Simulation summary

Formula  Space group  Theory  Lowest optical phonon at the zone centre (negative if imaginary) [cm⁻¹]
AlTiC2  R-3m  PET-OMat-S (machine-learned potential)  214.8